Calculated properties

formula  space group  system  method  remark  result  expt.
Ga$_3$B$_4$P$_7$  R3m  -  DFT (PBEsol)  -  volume 15.0 Å³/atom  -
ordered Cd$_{0.8}$Hg$_{0.2}$Se  I-4m2  -  HSE06 hybrid DFT  -  calculated smallest direct gap 1.097 eV  -
Ni4AuSn3  P4/mmm  on the lattice of Ni4AuGa3  HSE06 hybrid DFT  -  calculated band gap 0.00 eV  -
TiNbMoAl  P4mm  -  MACE-MPA-0 (machine-learned potential)  -  elastic constant C44 63.91 GPa; Poisson's ratio (Hill average) 0.305; longitudinal speed of sound in a polycrystal 6.104 km/s; transverse speed of sound in a polycrystal 3.233 km/s; elastic Debye temperature 421.4 K  -
Mg$_2$CdZnSe$_4$  P-4m2  -  DFT (PBEsol)  -  volume 25.6 Å³/atom  -
NaTl2AlF6  Fm-3m  -  HSE06 hybrid DFT  -  lattice constant a 8.416 Å; density 6.382 g/cm³; mean distance to the nearest neighbour 2.115 Å  -
Sr5Se4Te  I4/m  -  BEEF-vdW  -  hole mass (harmonic mean over directions) 0.454 m_e  -
hcp magnesium  P6$_3$/mmc  ε_[11-20] = -1.2%, uniaxial  r2SCAN meta-GGA  -  lattice constant c 5.127 Å; density 1.801 g/cm³; mean distance to the nearest neighbour 3.150 Å; shortest distance from Mg to its first shell of neighbours 3.150 Å; longest distance from Mg to its first shell of neighbours 3.190 Å; mean transverse strain 0.298 %  unstrained Mg (P63/mmc): density 1.738 g/cm³ (near STP); unstrained Mg (hcp, P63/mmc): a = 3.209, c = 5.211 Å
YMoN$_3$  Cmcm  -  DFT (PBEsol)  without LO-TO splitting  highest zone-center phonon 922 cm-1  -
Y$_3$PTe$_2$  P-3m1  -  HSE06 hybrid DFT  -  density of states within about 0.2 eV of the Fermi level 0.355 states/eV per atom  -
Sc4SnO2Se  P-6m2  -  r2SCAN+SOC  -  volume 16.0 Å³/atom  -
Ba$_2$SrB$_2$O$_6$  R-3m  -  PET-OMAD-S (machine-learned potential)  -  volume 14.7 Å³/atom  -